First-principles data

formula & symmetry & method & result \\
\hline
InPtY$_2$ & P4/mmm, tetragonal & DFT (r2SCAN) & states at the Fermi level 0.52 per eV per atom \\
WP & P$\bar{6}$m2, hexagonal & DFT (r2SCAN) & nearest neighbours (W–P) 2.46 Å \\
Ga$_2$YLa & Amm2, orthorhombic & DFT (r2SCAN) & interband ε2 (3 eV) 12; interband ε2 (5 eV) 9.4 \\
K2TlInCl4 & P2/m & r2SCAN+rVV10 & mean Bader basin volume (K) 21.0 Å³; mean Bader basin volume (Tl) 32.4 Å³; mean Bader basin volume (In) 31.5 Å³; mean Bader basin volume (Cl) 35.9 Å³ \\
AuCuF$_5$ & C2/c, monoclinic & r2SCAN+U+rVV10 & formation energy -1.42 eV/atom \\
FePd12In3 & P4/mmm & DFT (r2SCAN) & electrons per atom (filled shells, Fe 3d) 6.3; band centre from the Fermi level (filled shells, Fe 3d) -3.99 eV; electrons per atom (filled shells, Pd 4d) 9.3; band centre from the Fermi level (filled shells, Pd 4d) -2.59 eV; electrons per atom (filled shells, In 5s) 1.1; band centre from the Fermi level (filled shells, In 5s) -5.96 eV \\
RuMoV$_2$ & Fm$\bar{3}$m, cubic & DFT (r2SCAN) & reflectance (450 nm) 63 %; reflectance (550 nm) 63 %; reflectance (633 nm) 61 %; reflectance (650 nm) 60 % \\
KBe$_4$B$_3$O$_9$ & P2/c, monoclinic & DFT (r2SCAN) & elastic constant (C46) 25.0 GPa \\
TaBaH$_7$ & P2$_1$, monoclinic & DFT (r2SCAN) & electrons per atom (filled shells, Ba 5p) 6.0; band centre from the valence band top (filled shells, Ba 5p) -12.73 eV; electrons per atom (filled shells, Ta 5d) 4.0; band centre from the valence band top (filled shells, Ta 5d) -3.36 eV; electrons per atom (filled shells, H 1s) 1.2; band centre from the valence band top (filled shells, H 1s) -3.50 eV \\
WRh8 & I4/mmm & DFT (r2SCAN) & bulk modulus 288 GPa \\
NbScB$_3$ & Cmcm, orthorhombic & DFT (r2SCAN) & field gradient Vzz (Sc) 1.18 ×10²¹ V/m²; field gradient's asymmetry (Sc) 0.19; quadrupole coupling size (Sc) 6.30 MHz; highest NQR line (Sc) 1.34 MHz; field gradient Vzz (Nb) 6.15 ×10²¹ V/m²; field gradient's asymmetry (Nb) 0.38 \\
PdRaCl$_5$ & Immm, orthorhombic & r2SCAN+rVV10 & hole density of states mass 2.0 m_e; effective density of valence states at 300 K 6.9e+19 per cm³; distance to the next valence band of its spin 0.95 eV \\
SnMnSr$_2$Cl$_8$ & P2/m, monoclinic & r2SCAN+U+rVV10 & electron mass (along b) 0.76 m_e; electron mass (at 3° from c) 1.6 m_e; electron mass (at 3° from the normal to the bc plane) 14 m_e \\
Rh$_5$AgSe$_8$ & F$\bar{4}$3m, cubic & DFT (r2SCAN) & density 7.28 g/cm³ \\
ZnRu$_2$N$_6$H$_{18}$Br$_7$ & P2$_1$/m, monoclinic & r2SCAN+rVV10 & volume 13.4 Å³/atom \\
NpCoCd$_2$O$_6$ & P2$_1$/c, monoclinic & r2SCAN+U & effective density of valence states at 300 K 5.2e+19 per cm³; distance to the next valence band of its spin 0.22 eV; distance to the valence top of the other spin 0.20 eV \\
Pt4Si & I4/m & DFT (r2SCAN) & resistivity times mean free path along worst axis 12.7 ×10⁻¹⁶ Ω m² \\
IrRu$_4$V$_5$ & P4/mmm, tetragonal & DFT (r2SCAN) & mean interband ε2 from 800 to 2500 nm 55 \\
CoCa$_2$SbO$_6$ & P2$_1$/c, monoclinic & r2SCAN+U & mean field temperature 52 K; Curie Weiss temperature -100 K; magnon bandwidth 9.8 meV; fastest magnon speed 6.2 km/s \\
Y$_2$SbO$_2$ & I4/mmm, tetragonal & DFT (r2SCAN) & formation energy -2.97 eV/atom \\
Mg5Ag4Ge & P4/mmm & DFT (r2SCAN) & volume 18.2 Å³/atom \\
C26H24N2O4 & P-1 & r2SCAN+rVV10 & electron mass (at 13° from [11−1]) 2.3 m_e; electron mass (at 28° from a) 4.4 m_e; electron mass (at 25° from [1−1−1]) 7.6 m_e \\
Pt$_4$Sc$_3$Y & P4/mmm, tetragonal & DFT (r2SCAN) & states at Fermi level with spin-orbit coupling 0.54 per eV per atom; cohesive energy with spin-orbit coupling 5.83 eV/atom \\
Sc5Ni2As & I4/mcm & DFT (r2SCAN) & unscreened plasma energy of free electrons 1.73 eV; least unscreened plasma energy over polarisations 1.58 eV; lowest plasmon 14.41 eV; plasmonic quality −ε1/ε2 at 633 nm 0.16; sunlight absorbed by an opaque piece 45 %; daylight through a 10 nm film 35 % \\